Crystal	Symmetry	Method	E_form [eV per atom]
SrNiO3	Pm-3m	r²SCAN+U	-1.72
NaAmGeO4	Pnma, orthorhombic	r²SCAN	-2.43
NaEuP2S6	P-1, triclinic	r²SCAN	-0.98
Ca6GaSi2	Immm, orthorhombic	r²SCAN	-0.42
SrTbCuS3	Cmcm, orthorhombic	r²SCAN	-1.96
Mg2Ga2Al3	Cmmm, orthorhombic	r²SCAN	-0.03
HfSbAs	P4/nmm, tetragonal	r²SCAN	-0.64
Rb2Bi(ClO4)5	P-1, triclinic	r²SCAN	-0.39
MgNbCo2	P4/mmm, tetragonal	r²SCAN	-0.03
BaZn2Sb2	Pnma, orthorhombic	r²SCAN+rVV10	-0.67
Sr2Eu(PO4)2	R-3m	r²SCAN	-3.13
Nb6GaSn	Amm2, orthorhombic	r²SCAN	-0.21